Computed values

compound  case  method  mean nearest-neighbour distance [Å]  geometric slab thickness excluding atomic radii [Å]  separation of the closest pair of atoms [Å]
(110) rock-salt HfC surface  6.6 Å thin film  DFT-PBE  2.170  4.710  2.159